Calculated properties

When RuPdGe2Si2 (R-3m) is calculated with WC (remark: doubtful: it includes the strain energy of another functional's geometry), the ΔEf is -0.2 eV per atom. When Ca3LaPd4 (P4/mmm) is calculated with WC (remark: doubtful: it includes the strain energy of another functional's geometry), the ΔEf is -0.7 eV per atom. When AgSnAs (R-3m) is calculated with SCAN (remark: doubtful: it includes the strain energy of another functional's geometry), the ΔEf is 0.1 eV per atom. We ran r2SCAN on TaWMo2C4 (P3m1) and found that its ΔEf is -0.2 eV per atom. We ran LDA on SrIr3Ga2 (P6/mmm) (remark: doubtful: it includes the strain energy of another functional's geometry) and found that its ΔEf is -0.4 eV per atom. We ran PBEsol on Hf4GaGeC2 (P-6m2) and found that its ΔEf is -0.8 eV per atom. When BaNiIrSi2 (I-4m2) is calculated with r2SCAN, the ΔEf is -0.7 eV per atom. When MgSn2ZnTe4 (Pmm2) is calculated with PBEsol, the ΔEf is -0.2 eV per atom. We ran r2SCAN on Mg3ZnSn2Si2O12 (P1) and found that its ΔEf is -2.5 eV per atom. We ran PET-OMat-S (machine-learned potential) on Pb2SnHg2Se5 (I4mm) and found that its ΔEf is -0.3 eV per atom. When Ge8S5SeTe2 (P2/m) is calculated with r2SCAN, the ΔEf is -0.1 eV per atom. When Ca3Fe2O5Br2 (I4/mmm) is calculated with PBEsol (remark: doubtful), the ΔEf is -2.1 eV per atom. We ran r2SCAN on Ti6Nb3FeIr2 (Cmmm) (remark: doubtful: it includes the strain energy of another functional's geometry) and found that its ΔEf is -0.4 eV per atom. When Hg3Cd5S7Se (P3m1) is calculated with r2SCAN, the ΔEf is -0.6 eV per atom. We ran PBEsol on Ru2PdSi2 (P4/mbm) and found that its ΔEf is -0.5 eV per atom. We ran rev-vdW-DF2 on NbReS4 (R3m) and found that its ΔEf is -0.8 eV per atom.